Calculated properties

At the DFT-HSE06 level, Al2Hf2O7 [Fd-3m] shows a calculated min. direct gap of 4.78 eV and a calculated energy gap including spin-orbit interaction of 4.71 eV.

According to DFT-r2SCAN, a (130)-oriented Sc4MgCu4Zn surface [P4/m] has a surface energy γ of 1.34 J/m².

Measurements on MgHg2 (I4/mmm) find a formation enthalpy of -60.5 kJ/mol (298 K, Knudsen effusion mass spectrometry). At the r2SCAN+U+rVV10 level, MgHg2 [P-3m1] shows a formation energy of -0.12 eV per atom.

At the r2SCAN+U ΔSCF, scaled to measurement level, LaLu(BO3)2 [P-1] shows an estimated lowest 4f→5d absorption energy of Ce³⁺ of 4.00 eV.

At the DFT-r2SCAN level, a (100)-oriented Cs15LiPd8I16Cl32 surface [C2] shows a surface energy γ of 0.13 J/m².

At the DFT-r2SCAN level, a (001)-oriented Ag7Hg(AsO4)(SO4)Te2 surface [P21] shows a surface energy γ of 0.33 J/m².

At the DFT-r2SCAN level, fct FePt shows an elongation of the equilibrium morphology of 1.02, a flatness of the minimum-surface-energy crystal shape of 1, a surface energy weighted by Wulff facet area fractions of 1.96 J/m², an E_f of a 5 nm nanoparticle of -0.118 eV per atom and a Wadell sphericity of the Wulff polyhedron of 0.92.

At the DFT-r2SCAN level, LiSrAs [Pnma] shows a calculated bandgap energy of 1.50 eV.